Computed values

## CuPt-ordered AlGaAs2 (11-20) surface (R3m, no. 160), 12.2 Å film
MACE-MPA-0 (machine-learned potential) results
surface energy: 0.6 J/m^2

## V4Li3NaO12 (C2, no. 5)
DFT-PBEsol results
D_calc: 2.808 g/cm^3
average nearest-neighbor distance: 1.762 Å
lattice constant a: 10.09 Å
unit-cell parameter b: 9.811 Å
unit-cell parameter c: 5.682 Å
β (conventional cell): 112.5 degrees

## BiSbSeTe2 (C2/m, no. 12), two-dimensional crystal, 1 layer
PBE+D3 results
ionization potential (IP): 5.1 eV

## Sb (Fm-3m)
DFT-PBE results
average DOS within approximately ±0.4 eV of the Fermi level: 0.740 states/eV per atom